First-principles data

Within r²SCAN, Ca₆SeTeS₄ in C2 is found to have a bulk modulus of 54 GPa.

Within PET-OMat-S (machine-learned potential), ordered GaP₀.₂As₀.₆Sb₀.₂ in R3m is found to have a bulk modulus of 57 GPa.